DFT results

Q: What does r²SCAN with half a core hole give for an O atom (neighbours Ga at 1.82 Å (which has 4 O), Zn at 1.88 Å (4 O), In at 2.16 Å (5 O)) in amorphous InGaZnO4 of low density (5.24 g/cm³) (defect-free, quenched sample 7, 1 eV broadening, energy scale calibrated to ZnO's measured peak) (remark: not checked against measurements; a learned potential made the glass)?
A: The O K-edge XANES peak height (absolute cross section, peak 1 of 4) is 1.29 Mb, the σ_abs at O K-edge peak 2 of 4 is 0.92 Mb, the O K-edge absorption cross section at the 3rd of 4 peaks is 1.00 Mb and the absolute height of the 4th of 4 oxygen K-edge XAS peaks is 0.47 Mb.

Q: What does LAK with a full core hole on r²SCAN geometries give for an O atom (neighbours Zn at 1.95 Å (which has 4 O), Zn at 1.95 Å (4 O), Zn at 1.99 Å (3 O), Zn at 2.06 Å (4 O); 2.98 Å from the defect) at an O vacancy (charge 0; the missing O was bonded to 1 Ga and 2 Zn; nearest metals Zn at 1.3 Å, Ga at 1.6 Å, Zn at 1.7 Å, Zn at 3.4 Å and Ga at 3.5 Å) in amorphous ternary oxide containing gallium and zinc in a mole ratio of 1 to 2 (smeared by 1 eV, energy axis anchored to the peak position measured for ZnO) (remark: not checked against measurements; a learned potential made the glass)?
A: The O K-edge XANES peak height (absolute cross section, peak 1 of 3) is 0.85 Mb, the σ_abs at O K-edge peak 2 of 3 is 0.68 Mb and the O K-edge absorption cross section at the 3rd of 3 peaks is 0.60 Mb.

Task: estimate the LAK with a full core hole on r²SCAN geometries result for an O atom (neighbours Ga at 1.85 Å (which has 4 O), Ga at 1.91 Å (4 O), Zn at 2.07 Å (4 O), Zn at 2.36 Å (5 O)) in amorphous ternary oxide containing gallium and zinc in a mole ratio of 2 to 1 (pristine, quenched model 3, 1 eV broadening, energies calibrated against the measured ZnO peak) (remark: not checked against measurements; a learned potential made the glass).
Answer: O K-edge XANES peak height (absolute cross section, peak 1 of 3) 1.40 Mb, σ_abs at O K-edge peak 2 of 3 0.73 Mb and O K-edge absorption cross section at the 3rd of 3 peaks 0.43 Mb